| formula | system | functional | remark | result |
|---|---|---|---|---|
| organosilicate glass (SiCOH) with 25% of its bridges as Si-CH₂-Si (Si₃₂C₁₆O₄₈H₃₂ model) | reaction Si-C + H2S → Si-SH + H-C of one molecule with one Si-C bond, at one 1.87 Å Si–C linkage selected for a low-energy saddle point, target Si bonded to 2 O and 2 C, leaving C to 2 H and 2 Si, with Si–C–X angles of 109°, 110° and 111° | r²SCAN+rVV10 | the glass is a bond-switching model | zero-point vibrational energy correction for the pre-reactive complex with respect to the separated molecule and glass 0.06 eV; zero-point energy correction to the transition-state energy relative to the free gas and the empty glass 0.02 eV; zero-point vibrational energy correction to the reaction energy (isolated molecule and bare glass as reactants) 0.17 eV |
| a-GeS₂ | reaction S-S + HBr → S-Br + H-S of one molecule with one S-S bond, at one 2.06 Å bond picked as typical, with the attacked S bonded to 2 S, and the leaving S to 1 S and 1 Ge at an angle of 96° to the bond | r²SCAN+rVV10 | a learned potential made the glass | zero-point vibrational energy correction for the pre-reactive complex with respect to the separated molecule and glass 0.04 eV; zero-point energy correction to the transition-state energy relative to the free gas and the empty glass 0.06 eV; zero-point vibrational energy correction to the reaction energy (isolated molecule and bare glass as reactants) 0.06 eV |
| H-containing amorphous SiOCN (11 at.% H, simulated as Si₄₀O₄₀N₁₈C₁₀H₁₄) | reaction Si-N + HBr → Si-Br + H-N of one molecule with one Si-N bond, one representative 1.78 Å bond forming Si–N–Si angles of 109° and 126°, with 1 O, 2 N and 1 C ligands on the attacked Si and 3 Si on the leaving N | r²SCAN+rVV10 | the glass is a bond-switching model | zero-point vibrational energy correction for the pre-reactive complex with respect to the separated molecule and glass 0.03 eV |
| a-HfSiO₄ | reaction Si-O + CH3OH → Si-OCH3 + H-O of one molecule with one Si-O bond, at a 1.66 Å scissile bond chosen as representative, where the attacked silicon has 4 O ligands and the leaving oxygen binds 1 Si and 2 Hf at 100° and 101° to the bond | r²SCAN+rVV10 | a learned potential made the glass; other bonds change too | zero-point vibrational energy correction for the pre-reactive complex with respect to the separated molecule and glass 0.14 eV; zero-point vibrational energy correction to the reaction energy (isolated molecule and bare glass as reactants) 0.07 eV |
| a-Nb₂O₅ | reaction Nb-O + H2 → Nb-H + H-O of one molecule with one Nb-O bond, breaking one 3.99 Å bond, chosen for its low saddle-point energy, between an attacked Nb with 6 O ligands and a leaving O linking 2 Nb at 55° and 167° to the bond | r²SCAN+rVV10 | a learned potential made the glass; other bonds change too; counted from a lower form of the glass | zero-point vibrational energy correction for the pre-reactive complex with respect to the separated molecule and glass 0.16 eV |
| phosphosilicate glass with one P to eight Si (modelled as Si32P4O74) | reaction P-O + HBr → P-Br + H-O of one molecule with one P-O bond, at one 1.54 Å bond picked as typical, with the attacked P bonded to 4 O, and the leaving O to 1 P and 1 Si at an angle of 157° to the bond | r²SCAN+rVV10 | the glass is a bond-switching model | zero-point vibrational energy correction for the pre-reactive complex with respect to the separated molecule and glass 0.04 eV; zero-point vibrational energy correction to the reaction energy (isolated molecule and bare glass as reactants) 0.15 eV |
| a-CaMgSi₂O₆ | reaction Si-O + NH3 → Si-NH2 + H-O of one molecule with one Si-O bond, one bond selected for low E_TS, r = 1.7 Å, CN(attacked Si) = 5 O, CN(leaving O) = 2 Si, θ(Si–O–Si) = 126° | r²SCAN+rVV10 | a learned potential made the glass; other bonds change too | zero-point vibrational energy correction for the pre-reactive complex with respect to the separated molecule and glass 0.17 eV; zero-point vibrational energy correction to the reaction energy (isolated molecule and bare glass as reactants) 0.15 eV |
| a-C:H network whose H atomic fraction is 36% (represented by C₉₆H₅₄) | reaction C=C + NH3 → C(NH2)-CH of one molecule with one C=C bond, at one 1.35 Å bond picked for a low transition state and for a low product, with the attacked C bonded to 1 H and 2 C, and the double bond's other C to 1 H and 2 C at angles of 118° and 126° to the bond | r²SCAN+rVV10 | the glass is a bond-switching model | zero-point vibrational energy correction for the pre-reactive complex with respect to the separated molecule and glass 0.06 eV; zero-point energy correction to the transition-state energy relative to the free gas and the empty glass -0.01 eV; zero-point vibrational energy correction to the reaction energy (isolated molecule and bare glass as reactants) 0.16 eV |
| a-GeSe₂ | reaction Ge-Se + H2 → Ge-H + H-Se of one molecule with one Ge-Se bond, for one representative 2.37 Å Ge–Se bond, attacked Ge coordinated by 4 Se, leaving Se by 2 Ge, Ge–Se–Ge angle 98° | r²SCAN+rVV10 | a learned potential made the glass | zero-point vibrational energy correction for the pre-reactive complex with respect to the separated molecule and glass 0.04 eV; zero-point vibrational energy correction to the reaction energy (isolated molecule and bare glass as reactants) 0.13 eV |
| porous methylated silica glass (SiCOH) containing two CH3 groups per three Si (modeled by Si₂₇C₁₈O₄₅H₅₄) | reaction Si-CH3 + CH3OH → Si-OCH3 + CH4 of one molecule with one Si-CH3 bond, scission of a representative 1.84 Å bond, with 3 O and 1 C around the attacked silicon and 3 H and 1 Si around the leaving carbon, whose other bonds lie 109°, 111° and 112° from it | r²SCAN+rVV10 | the glass is a bond-switching model | zero-point vibrational energy correction for the pre-reactive complex with respect to the separated molecule and glass 0.04 eV; zero-point energy correction to the transition-state energy relative to the free gas and the empty glass -0.07 eV; ZPE-corrected minus uncorrected reaction energy (relative to the free gas and the empty glass, by-product released to the gas phase) -0.02 eV |
| a-MgSiO₃ | reaction Mg-O + H2 → Mg-H + H-O of one molecule with one Mg-O bond, reacting bond 2.02 Å, picked for a low product, attacked Mg CN(O) = 5, leaving O CN = 1 Si + 2 Mg, angles to the bond 91°/137° | r²SCAN+rVV10 | a learned potential made the glass; other bonds change too; counted from a lower form of the glass | zero-point vibrational energy correction for the pre-reactive complex with respect to the separated molecule and glass 0.12 eV; zero-point energy correction to the transition-state energy relative to the free gas and the empty glass 0.14 eV; zero-point vibrational energy correction to the reaction energy (isolated molecule and bare glass as reactants) 0.23 eV |
| BPSG with an atomic ratio B:P:Si = 3:2:14 (modeled as Si₂₈B₆P₄O₇₅) | reaction Si-O + CH3OH → Si-OCH3 + H-O of one molecule with one Si-O bond, one 1.64 Å bond screened for low product energy, nearest neighbours 4 O for the attacked Si and 1 P plus 1 Si for the leaving O, whose bond angle is 137° | r²SCAN+rVV10 | the glass is a bond-switching model | zero-point vibrational energy correction for the pre-reactive complex with respect to the separated molecule and glass 0.05 eV; zero-point energy correction to the transition-state energy relative to the free gas and the empty glass 0.02 eV; zero-point vibrational energy correction to the reaction energy (isolated molecule and bare glass as reactants) 0.06 eV |